delafossite CuInO2 in R-3m was studied in DFT-PBEsol, where its calculated E_g^dir equals 0.699 eV.